DFT (r2SCAN) run on K2WCl4Br2 in I4/m, V_Cl^{0}, supercell of 36 atoms (remark: doubtful: a missing or small moment may come from starting with too little spin, or none) finished: average DOS within approximately ±0.4 eV of the Fermi level = 0.788 states/eV per atom
r2SCAN+SOC run on SnSi5CGe5 in Cm, Ge_Si^{0} (site 5 of 5), supercell of 36 atoms finished: average DOS within approximately ±0.4 eV of the Fermi level = 0.077 states/eV per atom
DFT (r2SCAN) run on (11-20) In2Ga3AsSb4 surface in R3m, 6.6 Å thick finished: valence band maximum below the vacuum level = 4.9 eV
hybrid DFT (HSE06) run on PtPdAgB in R3m, neutral Pt vacancy, 28-atom cell, from the pure elements (remark: doubtful: it includes the strain energy of another functional's geometry) finished: formation energy E_f = 1.7 eV
DFT-PBEsol run on (010) CaLaAgSe3 surface in P21/m, 8.3 Å thick (remark: doubtful: this method may have relaxed the cell to another structure than the given one) finished: theoretical band gap = 1.8 eV
r2SCAN+D3(BJ) run on beta-GaS in P63/mmc, Cr_Ga, sublattice concentration 1/16 finished: theoretical width of the largest electronic gap close to E_F = 0.510 eV, theoretical energy of the lowest unoccupied state relative to the highest occupied state = 0.000 eV [observed: undoped GaS (P63/mmc): band gap 2.5 eV]
HSE06+D3 run on ZrSHBr in R3m finished: cell volume per atom = 18 Å³ per atom
hybrid DFT (HSE06) run on (010) LaY5Sb6 surface in C2/m, 19.6 Å thick finished: electron work function = 4.1 eV